Simulation summary

[DD-RSH-CAM] hafnon (HfSiO4), Ar_i defect: nearest-neighbour Ar–O distance, charge state 0 = 2.28 angstrom, nearest-neighbour Ar–O distance, charge state -2 = 2.34 angstrom